| Compound | Symmetry | Theory | Average nearest-neighbor distance at the 6-coordinate In site [Å] |
|---|---|---|---|
| InSb3STe5 | Pm | r2SCAN+D3(BJ) | 2.917 |
| In₂S₃ | No. 12 | r2SCAN | 2.648 |
| ScInN2 | P2/m | r2SCAN | 2.320 |
| Na2InScSeS3 | Pm | r2SCAN | 2.669 |
| In₂SSe₂ | No. 12 | r2SCAN | 2.743 |
| Rb2InScS4 | P2/m | r2SCAN | 2.669 |
| LiAg2In3O6 | C2/m | r2SCAN | 2.187 |
| In₄SSeTe₄ | No. 6 | r2SCAN+D3(BJ) | 2.967 |
| SrCuInSe3 | P21/m | r2SCAN | 2.781 |
| In2CrN3 | C2/m | PBEsol | 2.271 |
| Li₂LaInTe₄ | No. 10 | r2SCAN | 3.061 |